DFT results

Q: What does HSE06 give for cubic CdO2?
A: The ΔHf is -0.52 eV/atom.

Q: What does r2SCAN give for Zr2V2O9 (Cmce)?
A: The ΔHf is -3.08 eV/atom.

Q: What does PBE give for CrCoPt2 (P4/mmm, No. 123)?
A: The ΔHf is -0.19 eV/atom.

Task: estimate the r2SCAN result for Bi2HgSe2Cl4 (C2/m).
Answer: ΔHf -0.77 eV/atom